First-principles data

| crystal | system | theory | remark | log10 of the rate of crossing the barrier in s⁻¹ (from the gas at 1 Torr, per free site, 100 °C) | log10 of the rate of crossing the barrier in s⁻¹ (from the gas at 1 Torr, per free site, 200 °C) | log10 of the rate of crossing the barrier in s⁻¹ (from the gas at 1 Torr, per free site, 300 °C) | log10 of the rate of crossing the barrier in s⁻¹ (from the gas at 1 Torr, per free site, 400 °C) | log10 of the rate constant of crossing the barrier in s⁻¹ (from the adsorbed state, 100 °C) | log10 of the rate constant of crossing the barrier in s⁻¹ (from the adsorbed state, 200 °C) |
|---|---|---|---|---|---|---|---|---|---|
| α-cristobalite SiO2(101) with 4.9 single silanols per nm² | reaction Ge-O-H* + TiCl4 → Ge-O-TiCl3* + HCl (next cycle's ligand exchange; following O-H* + GeCl4 → O-GeCl3* + HCl and then O-GeCl3* + H2O → O-GeCl2(OH)* + HCl and then O-GeCl2(OH)* + H2O → O-GeCl(OH)2* + HCl and then O-GeCl(OH)2* + H2O → O-Ge(OH)3* + HCl; the grafted Ge is bonded to one O of the surface), 1.63 nm² cell | transition-state theory on rev-vdW-DF2//r2SCAN+rVV10 | r2SCAN+rVV10 missed its lab check on barriers | 2.1 | 2.0 | 1.9 | 1.9 | 5.9 | 7.5 |